Simulation summary

According to HISS, the (010) surface of Sc3RhCo2Ge3 (Amm2) (16.6 Å film) has a density of states within about 0.2 eV of the Fermi level of 0.286 states/eV per atom.
According to LDA, UCuGa (P63/mmc) has a density of states within about 0.2 eV of the Fermi level of 1.520 states/eV per atom, a spin polarisation near the Fermi level of 36.96 % and a largest spin moment on one atom of 1.821 μB.
At the HSE06 level, the (100) surface of ScGeSe (P4/nmm) (5.5 Å film) (remark: doubtful) shows a density of states within about 0.2 eV of the Fermi level of 0.298 states/eV per atom.
According to r²SCAN+SOC, CeRuSn (C2/m) (remark: doubtful: the average over energy may be far from the value at the Fermi level itself, and can even change the other way) has a density of states within about 0.2 eV of the Fermi level of 1.055 states/eV per atom.